zinc-blende SiGe (space group F-43m), vacancy of Si next to interstitial H, an ordered alloy, charge -1, spin 1, about C3v symmetry by PBEsol on HSE06 geometries -> net spin on all the Ge atoms 1.17 electrons, net spin on all the H atoms 0.05 electrons, net spin on all the Si atoms 0.78 electrons